DFT results

compound; space group; case; theory; remark; result
4H-SiC; P63mc; F on C's site next to vanadium (V, which isn't a vacancy) on Si's site, 4H polytype, charge +3, spin 1/2, on the quasi-cubic site of C and the quasi-cubic site of Si, about C1 symmetry, nucleus: C with 3 Si at 1.86 to 1.92 Å and 1 V at 1.89 Å, 1.89 Å from the atom with the most spin; r2SCAN on HSE06 geometries; in a test radical the isotropic part was over 25% off the all-electron value; "isotropic HFCC for ¹³C -17.4 MHz; axial component b of the carbon-13 hyperfine tensor (A∥ = a + 2b) -1.32 MHz"
C; Fd-3m; S_C–Si_C complex, charge -1, spin 1/2, about Cs symmetry, nucleus: C with 4 C at 1.53 to 1.59 Å, 4.55 Å from the atom with the most spin; HSE06; -; "isotropic HFCC for ¹³C 54.4 MHz; axial component b of the carbon-13 hyperfine tensor (A∥ = a + 2b) -0.34 MHz; site spin magnetisation (Voronoi-cell integration) 0.017 electrons; s-projected spin magnetization within the atom's PAW sphere 0.007 electrons; p-orbital spin population in the atom's PAW sphere 0.001 electrons"